First-principles data

Q: What does r2SCAN give for a neutral nitrogen vacancy defect (next to 5 Sc and 1 Y) in yttrium scandium nitride (YSc4N5) (space group #12) (30 atoms/cell)?
A: The average outward displacement of the defect's nearest neighbors is 0.083 angstrom and the maximum displacement of a host atom from its unrelaxed position is 0.099 angstrom.

Task: estimate the PBEsol result for a neutral nitrogen vacancy defect in hafnium nitride (HfN) (space group #139) (-1% biaxial strain in the (001) plane, 32-atom supercell).
Answer: average outward displacement of the defect's nearest neighbors -0.002 angstrom and maximum displacement of a host atom from its unrelaxed position 0.023 angstrom

Q: What does PBEsol give for a neutral In-on-Ga antisite in In3GaO6 (space group R3) (40-atom cell)?
A: The average outward displacement of the defect's nearest neighbors is 0.120 angstrom and the maximum displacement of a host atom from its unrelaxed position is 0.153 angstrom.

Task: estimate the r2SCAN result for a neutral silicon vacancy defect in rutile-type SiO2 (24 atoms/cell).
Answer: average outward displacement of the defect's nearest neighbors 0.116 angstrom and maximum displacement of a host atom from its unrelaxed position 0.140 angstrom